Simulation summary

Calculations on an atomically thin sheet of ZrTiTe4 (+1.2% in-plane biaxial strain) with HSE06 yield a computed band gap of 0.00 eV. Calculations on Ga2AlSb3 in No. 156 with PBE (remark: doubtful: it includes the strain energy of another functional's geometry) yield an energy of formation of -0.16 eV per atom. Calculations on TiO2(B) in C2/m (at 6 GPa) with PBE yield a lowest optical phonon at the zone centre (negative if imaginary) of 120.6 cm⁻¹. Calculations on Ti3Co3GeSi2 in P-6 with PW91 yield a net moment of 0.04 μB per atom. Calculations on In2ScAlN4 in No. 8 (-2% strain applied along the [100] axis) with PBE yield a mean electron mass of 0.19 electron masses. Calculations on wurtzite GaAs in P63mc (+3% biaxial strain in the (0001) plane, other dimensions held) with Tersoff (force field) yield an energy relative to the unstrained cell of 20.35 meV/atom and a mean in-plane stress, positive in tension of 4.503 GPa. With PBE+D3(BJ), we obtain for VMoS2Se2 in No. 187 (lattice parameters set to TaMoS2Se2 values) a density of states within about 0.2 eV of the Fermi level of 0.180 states/eV per atom, a spin polarisation near the Fermi level of -23.51 % and a largest spin moment on one atom of 0.895 μB. With r2SCAN, we obtain for rock-salt barium telluride a computed smallest direct gap of 2.358 eV.